1. KMgCuSe2 in P2/c: MS-B86bl theoretical Eg (direct) 2.607 eV
2. RbMgTlF4 in I4mm, in the unit cell of KMgTlF4: r²SCAN average nearest-neighbor distance ⟨dNN⟩ 2.208 angstrom, average of the 9 shortest interatomic distances from the Rb site 2.851 angstrom
3. Mg4Zn3Ga in P4/mmm: SevenNet-l3i5 (machine-learned potential) enthalpy of formation -0.09 eV per atom
4. wurtz-kesterite CZSiS, (001) plane strained biaxially by +1.5%, remaining dimensions unchanged: HSE theoretical Eg 2.93 eV [experimental value: unstrained Cu2ZnSiS4 (orthorhombic, wurtzite-derived, Pmn21): band gap = 3.04 eV]
5. In3AlAs4 in Pm: r²SCAN (remark: without LO-TO splitting) highest Γ-point phonon frequency 338 cm-1
6. Cs2LiAlCl6 in Fm-3m, +2.25% biaxial strain in the (111) plane, other dimensions held: r²SCAN E(ε) − E(0) 4.706 meV per atom, direction-averaged in-plane stress σip (positive for tension) 1.220 GPa
7. tin(IV) oxide in Pnma: r²SCAN enthalpy of formation -1.70 eV per atom [experimental value: SnO2 (rutile, P42/mnm): formation enthalpy = -580 kJ/mol, or -2 eV/atom]
8. NbAu2 in I4/mmm: GGA-PBEsol ΘD (elastic) 238.6 K